DFT results

At the HSE06 on r²SCAN+rVV10 geometries level, an SnS-type monolayer of PbGeS2 (Ge and S above, Pb and S below) (paraelectric reference structure, lattice constants of the ferroelectric phase) (remark: not checked against measurements) shows a total-energy difference E − E(polar) of 273.18 meV per 4-atom cell.
At the DFT (r2SCAN) level, an SnS-type monolayer of SnSe (at +4% biaxial strain, in a form that is relaxed from a start with the two planes slid opposite ways, and the metals close together between the chalcogens, on the polar form's lattice) (remark: not checked against measurements) shows a total-energy difference E − E(polar) of 122.18 meV per 4-atom cell.
At the DFT (r2SCAN) level, a single layer of SnS-type GeTe (in a form that is relaxed from a start with the two planes slid opposite ways, and the metals close together between the chalcogens, on the polar form's lattice) (remark: not checked against measurements; the gap closes, so it's sensitive to the k-mesh) shows a total-energy difference E − E(polar) of -7.88 meV per 4-atom cell.